DFT results

Within r2SCAN, with a core hole, BaAu<sub>2</sub>O<sub>2</sub> in I4/mmm is found to have a mean O 1s core-level binding energy from core-hole calculations of 529.67 eV and a ΔE<sub>B</sub> of O 1s (max − min over sites) of 0.00 eV.